According to DFT-r2SCAN, zirconium molybdate in C2/c (-1.6% strain applied along the [010] axis) has a static permittivity of 13.7.